First-principles data

| crystal | symmetry | case | method | remark | Pt local moment for q = +3 (PAW sphere) [Bohr magnetons] | Pt local moment for q = +1 (PAW sphere) [Bohr magnetons] | Pt local moment for q = -1 (PAW sphere) [Bohr magnetons] |
|---|---|---|---|---|---|---|---|
| HfZrO4 | #4 | Pt_Zr center, an ordered alloy | DFT-r2SCAN | the spin is unsure | 0.33 | 0.34 | 0.62 |